Simulation summary

amorphous form of InGaZnO4, Zn atom (bonded to 4 O and 1 H; to 5 O without the defect; 2.15 Å from the defect) at an O vacancy holding one H (charge +1; as H on metal; the missing O was bonded to 1 In, 2 Ga and 1 Zn; nearest metals Ga at 1.8 Å, Zn at 2.1 Å, In at 2.3 Å, Ga at 2.3 Å and Ga at 3.4 Å) by LAK on r²SCAN geometries (remark: such values missed their lab check; a learned potential made the glass) → ⁶⁷Zn NMR quadrupolar coupling parameter C_Q 29.7 MHz